## aqueous cleavage of the Ga-N bond of Ga(OH)2(H2O)-NHGa(OH)2(H2O) (a cluster model of GaN) by NH2OH (by its O), extra explicit waters: 3, etchant: 1 M, path: new group binds to the metal first
ωB97M-V/C-PCM//B3LYP-D4 results
remark: this method missed its lab check; includes the metal's uptake of water; the metal may hold too few waters; forms with a further bridge, which can be much lower, were left out
Gibbs energy of the first transition state relative to the separated reactants (Ga-O forms, 25 °C): 17.1 kJ/mol

## Si–Si bond oxidation in SiF₃-SiH₃ (Si cluster model) by aqueous HO₂⁻, reactants plus 3 explicit H2O, etchant conc. 1 M, multistep oxidative route
PBE0-D3(BJ)/SMD//B3LYP-D4 results
remark: this method missed its lab check
Gibbs energy of the first transition state relative to the separated reactants (Si-O forms and 2 H transfers, 25 °C): 37.2 kJ/mol
Gibbs energy of the first intermediate relative to the separated reactants (adduct, 25 °C): -60.2 kJ/mol
Gibbs energy of the second transition state relative to the separated reactants (Si-O forms and 3 H transfers, 25 °C): 2.4 kJ/mol
Gibbs energy of the second intermediate relative to the separated reactants (adduct, 25 °C): -26.1 kJ/mol
Gibbs energy of the third intermediate relative to the separated reactants (adduct, 25 °C): -51.7 kJ/mol

## hydrolysis of the Ge-Ge bond in Ge(GeH₃)(OH)F-GeH₃ (a cluster model of germanium) in aqueous solution, in neat water with 3 additional explicit waters, associative route
PBE0-D3(BJ)/SMD//B3LYP-D4 results
remark: this method missed its lab check; in ωB97M-V/SMD it lies below a neighboring minimum, so is no barrier from that side
Gibbs energy of the first transition state relative to the separated reactants (Ge-O forms and 2 H transfers, 25 °C): 59.9 kJ/mol
Gibbs energy of the third transition state relative to the separated reactants (H transfer, 25 °C): 121.7 kJ/mol

## aqueous cleavage of the B-O bond of BF2-OSi(OH)3 (a cluster model of borosilicate glass) by F⁻ with NH4⁺, 3 more waters included explicitly, 1 mol dm⁻³ etchant with its components already associated, proceeds associatively
LC-ωPBE-D3(BJ)/SMD//B3LYP-D4 results
remark: this method missed its lab check; no saddle was found, so a constrained structure stands in for it; in ωB97M-V/SMD it lies below a neighboring minimum, so is no barrier from that side
Gibbs energy of the first transition state relative to the separated reactants (B-O forms and 2 H transfers, 25 °C): 12.5 kJ/mol

## oxidation of the Si-Si bond in the silicon cluster model SiH₂(SiH₃)-SiH₃ by H₂O₂ in aqueous solution, reactants plus 4 explicit H2O, etchant conc. 1 M, multistep oxidative route
r2SCAN-D4/SMD//B3LYP-D4 results
remark: this method missed its lab check; in ωB97M-V/SMD it lies below a neighboring minimum, so is no barrier from that side
Gibbs energy of the first transition state relative to the separated reactants (Si-O forms and 2 H transfers, 25 °C): 76.9 kJ/mol

## the aqueous oxidation of the Si-C bond of SiF3-CH2SiH3 (a cluster model of SiC or SiCO) by H2O2, 3 further explicit waters, etchant at 1 mol/L, multistep oxidation
LC-ωPBE-D3(BJ)/SMD//B3LYP-D4 results
remark: this method missed its lab check; in ωB97M-V/SMD it lies below a neighboring minimum, so is no barrier from that side
Gibbs energy of the first transition state relative to the separated reactants (Si-O forms and H transfer, 25 °C): 45.1 kJ/mol

## Si-O bond hydrolysis of Si(OH)₃-OH with H₂SO₄ assistance in aqueous medium, 3 more waters included explicitly, 1 mol dm⁻³ etchant with its components already associated, proceeds associatively
r2SCAN-D4/SMD//B3LYP-D4 results
remark: this method missed its lab check; in ωB97M-V/SMD it lies below a neighboring minimum, so is no barrier from that side
Gibbs energy of the first transition state relative to the separated reactants (Si-O forms and H transfer, 25 °C): 49.9 kJ/mol
Gibbs energy of the second transition state relative to the separated reactants (H transfer, 25 °C): 46.1 kJ/mol

## H₃PO₄-assisted hydrolysis of the Si–O bond in the SiO₂ cluster model SiF₃-OSi(OH)F₂ in aqueous solution, 3 additional explicit water molecules, 1 M etchant, associative mechanism
ωB97M-V/C-PCM//B3LYP-D4 results
remark: this method missed its lab check; no saddle was found, so a constrained structure stands in for it
Gibbs energy of the first transition state relative to the separated reactants (Si-O forms, 25 °C): 19.5 kJ/mol

## Si-Si cleavage by HF₂⁻(aq) in silicon modeled as the SiF₃-SiF₃ cluster, 3 additional explicit water molecules, 1 M etchant, associative mechanism
ωB97M-V/SMD//B3LYP-D4 results
remark: this method missed its lab check; no saddle was found, so a constrained structure stands in for it
Gibbs energy of the first transition state relative to the separated reactants (Si-F forms, 25 °C): -22.0 kJ/mol